Simulation summary

Cd2ZnSe3 (P3m1, No. 156) was studied in DFT-PBEsol, where its V/N equals 26.2 Å³/atom.
Cs2SnGeBr6 (P4/mmm) (1 + 1 superlattice) was studied in DFT-PBEsol, where its V/N equals 35.6 Å³/atom.
Sr2ZrTiO6 (Pmm2, No. 25) was studied in MACE-MPA-0 (machine-learned potential), where its V/N equals 13.8 Å³/atom.
Within PET-OMat-S (machine-learned potential), Hf3Zr3C2N2 (Pm, No. 6) (periodic 2/2 multilayer) is found to have a V/N of 14.8 Å³/atom.